1. BiSbSeTe₂ (Pm): DFT-LDA bulk modulus K 39 GPa
2. ZrTi₃O₈ (Cm), neutral Va_Ti defect (site 3 of 3), 36-atom cell, from the pure elements: r2SCAN meta-GGA (remark: doubtful: it includes the strain energy of another functional's geometry) ΔE_f 16.5 eV
3. GeSiO₄ (C2), Al_Si defect, 1 in 6: PBE+D3 total magnetic moment per cell 0.999 Bohr magnetons, maximum atom-resolved spin moment 0.183 Bohr magnetons
4. Fe₃Ni, slab model of the (111) surface, about 8 Å thick, with Mo for the outermost Fe: DFT (PBEsol) DOS within ~0.2 eV of E_F 1.122 states/eV per atom, electron spin polarization in an energy window around E_F -2.86 %, maximum atom-resolved spin moment 1.488 Bohr magnetons
5. NbSSe (R3m), sheet, 1 layer: r2SCAN+rVV10 formation energy per atom -1.0 eV atom⁻¹
6. LaY₃Al₄O₁₂ (Im3̄m): DFT (PBE) mean electronic dielectric constant ε_∞ 4.696
7. HfMoP (101̄0) (P6̄2m), 18.0 Å film: DFT (PBE) (remark: doubtful: the k-mesh, or the interpolation on it, may be too coarse) DOS within ~0.2 eV of E_F 0.498 states/eV per atom
8. Sn₂Si₂SSe₇ (P1): r2SCAN+D3(BJ) electron band mass 0.86 mₑ
9. HfZrCN (010) (P2₁/m), 9.7 Å film: DFT (PBEsol) mean nearest-neighbour distance 2.194 Å, extent of the slab's atomic coordinates along the surface normal 8.074 Å, shortest nearest-neighbor distance 2.121 Å
10. bismuth telluroiodide (BiTeI) (P3m1), freestanding sheet, 2 layers: r2SCAN+D3(BJ) mean nearest-neighbour distance 3.117 Å, distance between the outermost atomic planes 10.85 Å, mean layer spacing 7.068 Å
11. TaMoS2Se2 (P3m1), Bi substituting for Se (next to 3 Mo), 1 in 8: r2SCAN meta-GGA (remark: doubtful: it includes the strain energy of another functional's geometry) substitution energy 2.2 eV
12. lutetium niobate (LuNbO₄) (I4₁/amd), (110) slab, 5.0 Å film: HSE06@PBE computed minimum direct band gap 5.511 eV